Relaxed structures from a DFT study of O at the coincidence interface of Rh(111) with N-terminated WC-type TaN(0001)

They can include metastable forms and reference structures, such as a clean host or a free molecule. Learned potentials proposed many of the starting structures, and made any amorphous part.

A slab (N52ORh95Ta39), relaxed in r2SCAN with the first 42 atoms held:
187
Lattice="10.7495 0 0 -5.3747 9.3093 0 0 0 33.78" pbc="T T F"
Ta 4.554 0.231 13.391
Ta 7.436 0.96 13.391
Ta -0.397 1.681 13.361
Ta 2.486 2.393 13.37
Ta 5.363 3.092 13.391
Ta 8.27 3.801 13.37
Ta 0.41 4.53 13.402
Ta 3.281 5.257 13.361
Ta 6.184 5.95 13.358
Ta -1.655 6.654 13.361
Ta 1.222 7.397 13.37
Ta 4.126 8.129 13.358
Ta -3.707 8.822 13.358
N 9.144 0.483 14.499
N 1.273 1.152 14.492
N 4.922 4.809 14.499
N -2.947 5.472 14.492
N 2.904 6.967 14.492
N 5.784 7.633 14.461
N -2.088 8.299 14.499
N 4.104 1.91 14.599
N 7.043 2.641 14.599
N -0.821 3.291 14.59
N 2.099 4.084 14.59
N -0.048 6.216 14.59
N 0.832 9.04 14.599
Rh 7.085 0.591 16.331
Rh 4.41 0.719 16.331
Rh 3.083 2.949 16.259
Rh 5.859 2.972 16.331
Rh 8.452 3.007 16.259
Rh 0.443 7.636 16.259
Rh 9.723 0.604 16.385
Rh 1.655 0.696 16.383
Rh 0.285 2.982 16.377
Rh 1.813 5.197 16.377
Rh 4.528 5.25 16.385
Rh -0.869 5.412 16.377
Rh 7.215 5.369 16.383
Rh 3.107 7.526 16.383
Rh 5.784 7.633 16.429
Rh -2.273 7.738 16.385
N 9.09 0.481 6.506
N 1.235 1.196 6.505
N 4.129 1.913 6.512
N 7.023 2.629 6.512
N -0.832 3.346 6.51
N 2.061 4.061 6.51
N 4.956 4.776 6.506
N -2.899 5.493 6.505
N -0.005 6.209 6.51
N 2.889 6.926 6.505
N 5.783 7.642 6.499
N -2.072 8.358 6.506
N 0.822 9.074 6.512
Ta 4.544 0.235 7.522
Ta 7.437 0.954 7.522
Ta -0.419 1.67 7.516
Ta 2.474 2.383 7.52
Ta 5.368 3.099 7.522
Ta 8.264 3.819 7.52
Ta 0.409 4.532 7.525
Ta 3.301 5.247 7.517
Ta 6.196 5.965 7.511
Ta -1.657 6.68 7.516
Ta 1.237 7.396 7.52
Ta 4.13 8.114 7.511
Ta -3.725 8.829 7.511
N 9.09 0.477 9.094
N 1.241 1.191 9.093
N 4.134 1.903 9.101
N 7.023 2.618 9.101
N -0.828 3.338 9.1
N 2.061 4.053 9.1
N 4.954 4.764 9.094
N -2.897 5.48 9.093
N -0.003 6.197 9.1
N 2.886 6.918 9.093
N 5.784 7.633 9.087
N -2.065 8.348 9.094
N 0.822 9.067 9.101
Ta 4.545 0.234 10.485
Ta 7.437 0.95 10.485
Ta -0.413 1.668 10.476
Ta 2.48 2.384 10.48
Ta 5.371 3.097 10.485
Ta 8.266 3.811 10.48
Ta 0.41 4.53 10.49
Ta 3.3 5.248 10.476
Ta 6.196 5.959 10.468
Ta -1.657 6.674 10.476
Ta 1.233 7.396 10.48
Ta 4.128 8.114 10.468
Ta -3.721 8.827 10.468
N 9.09 0.48 11.883
N 1.254 1.194 11.875
N 4.136 1.909 11.909
N 7.026 2.614 11.909
N -0.822 3.335 11.898
N 2.061 4.061 11.898
N 4.952 4.764 11.883
N -2.901 5.467 11.876
N -0.01 6.194 11.898
N 2.876 6.93 11.875
N 5.784 7.633 11.864
N -2.064 8.347 11.883
N 0.817 9.068 11.909
Rh 1.729 2.211 18.544
Rh 4.434 2.217 18.528
Rh 7.142 2.2 18.526
Rh -2.255 4.553 18.545
Rh 1.761 6.83 18.542
Rh 0.399 9.172 18.528
Rh -0.955 2.197 18.553
Rh 0.412 4.53 18.563
Rh 3.115 4.512 18.552
Rh 5.815 4.531 18.559
Rh 4.453 6.842 18.573
Rh -3.614 6.877 18.574
Rh -0.926 6.882 18.554
Rh -4.982 9.181 18.574
Rh -2.29 9.213 18.561
Rh 3.082 9.155 18.559
Rh 0.405 1.429 20.749
Rh 3.102 1.425 20.747
Rh 5.788 1.429 20.722
Rh 8.462 1.436 20.723
Rh 1.752 3.749 20.735
Rh 4.441 3.745 20.731
Rh 7.126 3.748 20.73
Rh -0.938 3.759 20.733
Rh -2.273 6.085 20.749
Rh 0.418 6.082 20.735
Rh 3.098 6.076 20.742
Rh -0.925 8.412 20.741
Rh 1.753 8.413 20.737
Rh 5.789 6.077 20.761
Rh -3.617 8.414 20.758
Rh 4.436 8.413 20.76
Rh 7.128 0.646 22.942
Rh 1.754 0.657 22.943
Rh 4.438 0.651 22.949
Rh 9.82 0.652 22.95
Rh 3.099 2.982 22.944
Rh 5.786 2.981 22.942
Rh 8.479 2.98 22.944
Rh 1.754 5.306 22.947
Rh 4.442 5.309 22.945
Rh -2.274 7.633 22.942
Rh 0.408 7.631 22.944
Rh 3.098 7.632 22.946
Rh 5.785 7.634 22.945
Rh 0.413 2.98 22.951
Rh -0.931 5.306 22.951
Rh 7.133 5.309 22.952
Rh -0.937 2.205 25.112
Rh 1.757 2.221 25.147
Rh 4.447 2.206 25.111
Rh 7.129 2.202 25.108
Rh -2.276 4.524 25.113
Rh 0.416 4.535 25.126
Rh 3.096 4.534 25.124
Rh 5.786 4.525 25.11
Rh -0.921 6.852 25.147
Rh 1.753 6.855 25.124
Rh 4.428 6.851 25.145
Rh 0.412 9.187 25.111
Rh 3.093 9.189 25.11
Rh -3.619 6.822 25.181
Rh -4.993 9.206 25.179
Rh -2.245 9.206 25.179
O -3.623 8.412 26.412
Rh 5.79 1.428 27.27
Rh 8.473 1.431 27.269
Rh 0.373 1.518 27.288
Rh 3.143 1.52 27.289
Rh -0.934 3.753 27.285
Rh 1.755 3.769 27.299
Rh 4.449 3.753 27.281
Rh 7.134 3.752 27.271
Rh -2.216 6 27.289
Rh 5.733 6.001 27.286
Rh 0.426 6.075 27.3
Rh 3.092 6.077 27.297
Rh -0.83 8.399 27.287
Rh 1.758 8.414 27.282
Rh 4.347 8.402 27.286

A slab (N52ORh96Ta39), relaxed in r2SCAN with the first 42 atoms held:
188
Lattice="10.7495 0 0 -5.3747 9.3093 0 0 0 33.78" pbc="T T F"
Ta 4.554 0.231 13.391
Ta 7.436 0.96 13.391
Ta -0.397 1.681 13.361
Ta 2.486 2.393 13.37
Ta 5.363 3.092 13.391
Ta 8.27 3.801 13.37
Ta 0.41 4.53 13.402
Ta 3.281 5.257 13.361
Ta 6.184 5.95 13.358
Ta -1.655 6.654 13.361
Ta 1.222 7.397 13.37
Ta 4.126 8.129 13.358
Ta -3.707 8.822 13.358
N 9.144 0.483 14.499
N 1.273 1.152 14.492
N 4.922 4.809 14.499
N -2.947 5.472 14.492
N 2.904 6.967 14.492
N 5.784 7.633 14.461
N -2.088 8.299 14.499
N 4.104 1.91 14.599
N 7.043 2.641 14.599
N -0.821 3.291 14.59
N 2.099 4.084 14.59
N -0.048 6.216 14.59
N 0.832 9.04 14.599
Rh 7.085 0.591 16.331
Rh 4.41 0.719 16.331
Rh 3.083 2.949 16.259
Rh 5.859 2.972 16.331
Rh 8.452 3.007 16.259
Rh 0.443 7.636 16.259
Rh 9.723 0.604 16.385
Rh 1.655 0.696 16.383
Rh 0.285 2.982 16.377
Rh 1.813 5.197 16.377
Rh 4.528 5.25 16.385
Rh -0.869 5.412 16.377
Rh 7.215 5.369 16.383
Rh 3.107 7.526 16.383
Rh 5.784 7.633 16.429
Rh -2.273 7.738 16.385
O 5.784 7.642 5.143
N 5.785 7.637 6.375
N 9.114 0.484 6.496
N 1.204 1.179 6.494
N 4.132 1.918 6.523
N 7.031 2.623 6.522
N -0.836 3.366 6.503
N 2.047 4.042 6.505
N 4.941 4.792 6.497
N -2.894 5.526 6.493
N 0.018 6.205 6.505
N 2.92 6.904 6.494
N -2.078 8.334 6.497
N 0.817 9.072 6.523
Ta 4.525 0.241 7.533
Ta 7.441 0.932 7.533
Ta -0.422 1.682 7.497
Ta 2.483 2.362 7.523
Ta 5.388 3.112 7.532
Ta 8.244 3.822 7.522
Ta 0.409 4.532 7.507
Ta 3.295 5.237 7.498
Ta -1.645 6.678 7.498
Ta 1.252 7.41 7.522
Ta 6.215 5.895 7.554
Ta 4.063 8.134 7.552
Ta -3.674 8.879 7.553
N 5.784 7.634 9.002
N 9.075 0.469 9.1
N 1.257 1.194 9.098
N 4.135 1.904 9.11
N 7.022 2.616 9.11
N -0.828 3.33 9.097
N 2.068 4.057 9.097
N 4.968 4.756 9.1
N -2.903 5.465 9.097
N -0.009 6.201 9.097
N 2.875 6.931 9.097
N -2.064 8.365 9.1
N 0.821 9.069 9.11
Ta 4.546 0.236 10.49
Ta 7.435 0.95 10.49
Ta -0.412 1.665 10.471
Ta 2.482 2.387 10.483
Ta 5.372 3.096 10.49
Ta 8.267 3.807 10.483
Ta 0.41 4.53 10.485
Ta 3.302 5.251 10.471
Ta 6.196 5.961 10.465
Ta -1.66 6.674 10.471
Ta 1.229 7.396 10.483
Ta 4.13 8.113 10.465
Ta -3.722 8.826 10.465
N 9.093 0.478 11.882
N 1.254 1.193 11.874
N 4.135 1.909 11.912
N 7.027 2.615 11.912
N -0.819 3.333 11.897
N 2.061 4.064 11.897
N 4.952 4.767 11.882
N -2.902 5.468 11.874
N -0.012 6.193 11.897
N 2.877 6.93 11.874
N 5.784 7.633 11.86
N -2.067 8.346 11.882
N 0.817 9.067 11.912
Rh 1.729 2.21 18.543
Rh 4.439 2.216 18.527
Rh 7.143 2.198 18.527
Rh -2.257 4.548 18.544
Rh 1.761 6.831 18.543
Rh 0.4 9.174 18.527
Rh -0.958 2.196 18.552
Rh 0.411 4.529 18.564
Rh 3.116 4.511 18.553
Rh 5.817 4.527 18.558
Rh 4.453 6.842 18.571
Rh -3.614 6.875 18.572
Rh -0.926 6.881 18.553
Rh -4.983 9.182 18.572
Rh -2.29 9.213 18.558
Rh 3.08 9.159 18.558
Rh 0.406 1.429 20.743
Rh 3.101 1.425 20.74
Rh 5.786 1.426 20.732
Rh 8.467 1.432 20.734
Rh 1.752 3.747 20.735
Rh 4.441 3.744 20.734
Rh -0.937 3.758 20.735
Rh 7.127 3.751 20.74
Rh -2.271 6.084 20.742
Rh 0.418 6.081 20.735
Rh 3.099 6.075 20.742
Rh -0.924 8.411 20.734
Rh 1.754 8.411 20.74
Rh 5.789 6.075 20.753
Rh -3.617 8.413 20.754
Rh 4.437 8.409 20.753
Rh 7.129 0.648 22.944
Rh 1.755 0.653 22.947
Rh 4.442 0.652 22.944
Rh 9.819 0.65 22.945
Rh 3.101 2.981 22.945
Rh 5.789 2.977 22.944
Rh 8.477 2.975 22.945
Rh 4.443 5.306 22.945
Rh 7.134 5.303 22.947
Rh -2.275 7.631 22.945
Rh 0.409 7.631 22.945
Rh 3.097 7.63 22.947
Rh 5.787 7.632 22.949
Rh 0.414 2.979 22.951
Rh -0.93 5.302 22.951
Rh 1.754 5.304 22.951
Rh -0.933 2.2 25.127
Rh 1.757 2.203 25.127
Rh 4.443 2.202 25.125
Rh 7.129 2.199 25.125
Rh -2.277 4.525 25.126
Rh 0.411 4.529 25.129
Rh 3.099 4.529 25.126
Rh 5.786 4.526 25.125
Rh -3.619 6.854 25.126
Rh -0.934 6.856 25.126
Rh 1.752 6.857 25.127
Rh 4.44 6.856 25.125
Rh -4.963 9.185 25.126
Rh -2.275 9.184 25.125
Rh 0.409 9.184 25.125
Rh 3.097 9.184 25.125
Rh 0.414 1.425 27.279
Rh 3.101 1.426 27.279
Rh 5.789 1.425 27.279
Rh 8.477 1.426 27.278
Rh -0.929 3.754 27.28
Rh 1.757 3.753 27.281
Rh 4.445 3.752 27.278
Rh 7.134 3.753 27.279
Rh -2.273 6.08 27.279
Rh 0.415 6.079 27.281
Rh 3.102 6.08 27.279
Rh 5.79 6.081 27.277
Rh -3.617 8.406 27.277
Rh -0.928 8.406 27.278
Rh 1.759 8.406 27.279
Rh 4.446 8.407 27.277
